formula & space group & system & method & remark & result \\
\hline
Sn$_{2}$La$_{2}$Sr & P4/mbm, #127 & - & r2SCAN & - & cell parameter a 9.085 Å; length of lattice vector c 4.194 Å; crystal density 5.784 g cm⁻³; mean nearest-neighbor separation 3.333 Å; minimum nearest-neighbour distance 3.320 Å \\
nickel disilicide & Fm-3m, #225 & Rh replacing Si ($\mathrm{Rh_{Si}}$), 1 of 32 replaced & r2SCAN+rVV10+SOC & doubtful & ΔE$_{sub}$ -1.37 eV \\
MgYAlGe2 & P3m1 & (11-20) surface, 6.4 Å film & r2SCAN & - & E$_{surf}$ 1.18 J/m^2 \\
Ga$_{5}$Ru$_{6}$Ta & Cmmm, #65 & - & PBEsol & - & density of states within about 0.4 eV of the Fermi energy 0.653 states/eV per atom \\
In$_{2}$Co & - & (101)-cut slab, roughly 8 angstroms thick & HSE06 & doubtful: the cells may be in different spin or electronic states, so their differences needn't come from the stated change & electron work function 4.26 eV \\
IrNiGe2 & Pmc21 & - & r2SCAN+SOC & - & density of states within about 0.4 eV of the Fermi energy 0.304 states/eV per atom \\
Ti2IrSi2 & C2/m & (010) surface, 5.8 Å film & r2SCAN & - & mean nearest-neighbor separation 2.444 Å; geometric slab thickness excluding atomic radii 4.527 Å; minimum nearest-neighbour distance 2.266 Å \\
(11-20)-oriented Sn$_{2}$PdPt$_{3}$La$_{2}$ surface & P3m1, #156 & thickness t = 4.6 Å & r2SCAN & - & mean nearest-neighbor separation 2.693 Å; geometric slab thickness excluding atomic radii 2.542 Å; minimum nearest-neighbour distance 2.645 Å \\
SnSi$_{4}$Ge$_{4}$C & Cm, #8 & - & r2SCAN & doubtful: two programs disagree under PBEsol & formation energy referenced to the Cm phases of SnSi$_{8}$C and SnGe$_{8}$C -20.53 meV atom⁻¹ \\
AlCoNb & Pnma, #62 & - & TASK & - & density of states within about 0.4 eV of the Fermi energy 0.682 states/eV per atom \\
ReMo$_{4}$S$_{9}$Te & Cm, #8 & - & HSEsol & - & computed band gap 0.00 eV \\
(10-10)-oriented Co$_{3}$Fe surface & P-3m1, #164 & thickness t = 10.6 Å & HSE06 & - & net magnetic moment μ 2.13 Bohr magnetons per atom \\
Ca3Rh8In & R3m & Pd substituting for Rh (site 2 of 4), 1 in 32 & r2SCAN & - & density of states within about 0.4 eV of the Fermi energy 0.917 states/eV per atom \\
SrAuBi & P63/mmc & neutral Sr vacancy, 24-atom cell, from the pure elements & r2SCAN & - & formation energy 3.50 eV \\
TiVMo2N4 & P3m1 & (11-20) surface, 4.2 Å film & EV93 & - & computed band gap 0.00 eV \\
Pt8AgAu & P2/m & - & PET-OMat-S (machine-learned potential) & - & VRH shear modulus G 45.04 GPa; Hill Young's modulus E$_{H}$ 126.2 GPa; Γ-point frequency of the computational cell's topmost phonon branch 193.7 cm-1; formation energy referenced to the R-3m phases of Pt$_{4}$Ag and Pt$_{4}$Au -5.143 meV atom⁻¹; Poisson's ratio (Hill) 0.401; speed of sound (longitudinal, polycrystalline) 3.751 km s⁻¹ \\
monoclinic In₂GaAlSe₆(110) surface & C2/c & t_film = 8.7 Å & HSEsol & - & ionization potential (IP) 6.49 eV \\
NiBi & Cmcm & (100) surface, 3.7 Å film & r2SCAN & - & E$_{surf}$ 0.47 J/m^2 \\
ZrNb3N4 & P-6m2 & - & r2SCAN & - & volume per atom 11.0 Å³/atom \\
TaNb2Si2 & P4/mbm & (100) surface, 6.7 Å film & HSE06 & doubtful: it includes the strain energy of another functional's geometry & E$_{surf}$ 2.81 J/m^2 \\
Bi$_{4}$S$_{3}$O$_{3}$ & Cc, #9 & - & r2SCAN & doubtful: it includes the strain energy of another functional's geometry & ΔE$_{f}$ -0.76 eV/atom \\
PtNb2S4Se2 & C2/m & neutral Pt-on-S antisite (next to 3 Nb), 27-atom cell & r2SCAN+rVV10 & - & mean outward NN displacement Δr around the defect -0.010 Å; max. displacement of host atoms 0.055 Å \\
Al$_{4}$Ni$_{3}$Ru & Cmmm, #65 & Au replacing Ru ($\mathrm{Au_{Ru}}$), 1 of 4 replaced & HSE06 & - & density of states within about 0.4 eV of the Fermi energy 0.306 states/eV per atom \\
Ni3AgCu2Sn2 & Pm & - & PET-OMat-S (machine-learned potential) & - & volume per atom 14.4 Å³/atom \\